Simulation summary

Task: estimate the TASK result for a (1 1 0)-oriented surface of tetragonal Ti2RuNiSb2 (I-42d) (4.2 Å thick film).
Answer: calculated minimum direct energy gap 0.521 eV

Q: What does HSE06+D3 give for a two-dimensional (2D) nanosheet of monoclinic AlBiSe (P21/m) (layer count 2)?
A: The electron affinity χ is 3.28 eV.